Computed values

1. solid Dy(C9H19O4Si2)3(py) (C9H19O4Si2 has SMILES C[Si](C)(C)OC(=O)C=C([O-])O[Si](C)(C)C), molecular crystal, space group C2/c, Z = 4 in the primitive cell: rev-vdW-DF2 (remark: this method missed its lab check on differences between like compounds; the crystal wasn't fully relaxed; this functional's sublimation energies depend on the pseudopotentials) static sublimation energy (no vibrations) 210.4 kJ/mol, sublimation enthalpy at 298 K (estimated as the static energy minus 2RT) 205.4 kJ/mol, energy to separate the crystal into unrelaxed molecules 231.5 kJ/mol, energy change of a free molecule on relaxing from its shape in the crystal -21.1 kJ/mol
2. solid Cr(C2HF2N)(CO)5 (C2HF2N has SMILES [C-]#[N+]C(F)F), molecular crystal, space group P-1, Z = 2 in the primitive cell: r2SCAN-D4//rev-vdW-DF2 (remark: the same calculation in rev-vdW-DF2 missed its lab check on differences between like compounds) static sublimation energy (no vibrations) 92.8 kJ/mol, sublimation enthalpy at 298 K 86.9 kJ/mol, D4 dispersion part of the static sublimation energy 49.4 kJ/mol
3. solid Ti(iPr-amd)2Cl2, molecular solid, P21/c, 8 f.u. per primitive cell, assumed isostructural with the zirconium analogue: PBE0-D4//rev-vdW-DF2 (remark: the same calculation in rev-vdW-DF2 missed its lab check on differences between like compounds; the crystal wasn't fully relaxed) static sublimation energy (no vibrations) 112.0 kJ/mol, sublimation enthalpy at 298 K (estimated as the static energy minus 2RT) 107.1 kJ/mol, D4 dispersion part of the static sublimation energy 125.2 kJ/mol
4. solid Gd(C13H23)3 (C13H23 has SMILES C=C(C=C([CH2-])C(C)(C)C)C(C)(C)C), molecular solid, P-1, 2 f.u. per primitive cell, assumed isostructural with the neodymium analogue: rev-vdW-DF2 (remark: this method missed its lab check on differences between like compounds; this functional's sublimation energies depend on the pseudopotentials) static sublimation energy (no vibrations) 174.3 kJ/mol, sublimation enthalpy at 298 K (estimated as the static energy minus 2RT) 169.4 kJ/mol, energy to separate the crystal into unrelaxed molecules 179.0 kJ/mol, energy change of a free molecule on relaxing from its shape in the crystal -4.6 kJ/mol
5. solid V(C9H18N)4 (C9H18N has SMILES CC(C)(C)C(=[N-])C(C)(C)C), molecular crystal, space group Pnna, 4 formula units per primitive cell: PBE0-D4//rev-vdW-DF2 (remark: the same calculation in rev-vdW-DF2 missed its lab check on differences between like compounds) static sublimation energy (no vibrations) 134.9 kJ/mol, sublimation enthalpy at 298 K (estimated as the static energy minus 2RT) 129.9 kJ/mol, D4 dispersion part of the static sublimation energy 173.7 kJ/mol
6. the sublimation 1/2 Ti2(hmds)2(C3H9NSi)2(NMe2)2(s) → TiC11H33N3Si3(g) (C3H9NSi has SMILES C[Si](C)(C)[N-2]), molecular crystal, space group C2/c, 2 formula units per primitive cell: rev-vdW-DF2 (remark: this method missed its lab check on differences between like compounds; this functional's sublimation energies depend on the pseudopotentials) static sublimation energy (no vibrations) 247.6 kJ/mol, sublimation enthalpy at 298 K (estimated as the static energy minus 2RT) 242.6 kJ/mol
7. solid Dy(C10H10F7O2)3(phen) (C10H10F7O2 has SMILES CC(C)(C)C(=O)C=C([O-])C(F)(F)C(F)(F)C(F)(F)F), molecular crystal, space group P21/c, Z = 4 in the primitive cell: r2SCAN+rVV10//rev-vdW-DF2 (remark: the same calculation in rev-vdW-DF2 missed its lab check on differences between like compounds) static sublimation energy (no vibrations) 220.8 kJ/mol, sublimation enthalpy at 298 K (estimated as the static energy minus 2RT) 215.9 kJ/mol
8. solid Cr(C7H5F3)(C7H5N) (C7H5F3 has SMILES FC(F)(F)c1ccccc1, C7H5N has SMILES N#Cc1ccccc1), molecular crystal, space group P21/c, Z = 4 in the primitive cell: r2SCAN-D4//rev-vdW-DF2 (remark: the same calculation in rev-vdW-DF2 missed its lab check on differences between like compounds) static sublimation energy (no vibrations) 106.0 kJ/mol, sublimation enthalpy at 298 K 100.7 kJ/mol, D4 dispersion part of the static sublimation energy 57.3 kJ/mol
9. solid Lu(phen)(acac)3, molecular solid, P21/c, 4 f.u. per primitive cell, assumed isostructural with the erbium analogue: rev-vdW-DF2 (remark: this method missed its lab check on differences between like compounds; this functional's sublimation energies depend on the pseudopotentials) static sublimation energy (no vibrations) 191.7 kJ/mol, sublimation enthalpy at 298 K (estimated as the static energy minus 2RT) 186.8 kJ/mol, energy to separate the crystal into unrelaxed molecules 205.4 kJ/mol, energy change of a free molecule on relaxing from its shape in the crystal -13.7 kJ/mol
10. solid Fe(C9H12Br)2 (C9H12Br has SMILES CC(C)(C)[c-]1ccc(Br)c1), molecular crystal, space group P21/c, Z = 4 in the primitive cell: PBE0-D4//rev-vdW-DF2 (remark: the same calculation in rev-vdW-DF2 missed its lab check on differences between like compounds) static sublimation energy (no vibrations) 101.8 kJ/mol, sublimation enthalpy at 298 K (estimated as the static energy minus 2RT) 96.8 kJ/mol, D4 dispersion part of the static sublimation energy 117.5 kJ/mol
11. solid Os(C17H29)(CO)2H (C17H29 has SMILES CC(C)c1c[c-](C(C)C)c(C(C)C)c1C(C)C), molecular crystal, space group C2/c, 4 formula units per primitive cell, hypothetical packing copied from the Ru analogue, an ordered model of a disordered crystal: rev-vdW-DF2 (remark: this method missed its lab check on differences between like compounds; this functional's sublimation energies depend on the pseudopotentials) static sublimation energy (no vibrations) 123.5 kJ/mol, sublimation enthalpy at 298 K 118.8 kJ/mol, energy to separate the crystal into unrelaxed molecules 132.2 kJ/mol, energy change of a free molecule on relaxing from its shape in the crystal -8.7 kJ/mol
12. solid Zr(C15H28N3)(NMe2)3 (C15H28N3 has SMILES CN(C)C(=NC1CCCCC1)[N-]C1CCCCC1), molecular crystal, space group P21/c, 4 formula units per primitive cell, hypothetical packing copied from the Ti analogue: rev-vdW-DF2 (remark: this method missed its lab check on differences between like compounds; this functional's sublimation energies depend on the pseudopotentials) static sublimation energy (no vibrations) 145.6 kJ/mol, sublimation enthalpy at 298 K (estimated as the static energy minus 2RT) 140.6 kJ/mol, energy to separate the crystal into unrelaxed molecules 152.9 kJ/mol, energy change of a free molecule on relaxing from its shape in the crystal -7.4 kJ/mol